Calculated properties

PBEsol gives NiLa2SiS6 (No. 123) (at 10 GPa) a volume change of -8.016 %.
LDA gives t-HfO2 (at 3 GPa) a volume change of -1.297 %.
PBE predicts that high quartz (SiO2) (at 2 GPa) has a volume change of -1.484 %.
PBE predicts that Nb3TaN4 (No. 166) (at 2 GPa) has a volume change of -0.633 %.
PBEsol gives InPt2YP (No. 129) (at 10 GPa) a volume change of -6.282 %.
PBEsol predicts that AlScY2O6 (No. 187) (at 3 GPa) has a volume change of -1.674 %.
PBE+D3(BJ) predicts that W4S7Se (No. 156) (at 1 GPa) has a volume change of -1.748 %.
PBEsol predicts that AlTlAs2 (No. 123) (at 4.5 GPa) has a volume change of -7.428 %.
PBE gives Zr2Ba3S4Te3 (No. 107) (at 4 GPa) a volume change of -8.447 %.
r2SCAN gives ThAu2 (P6/mmm) (at 3 GPa) a volume change of -2.522 %.
PBE gives B2S2Te (No. 109) (at 1.5 GPa) a volume change of -2.114 %.
PBE predicts that TiPbO3 (No. 140) (at 8 GPa) has a volume change of -4.155 %.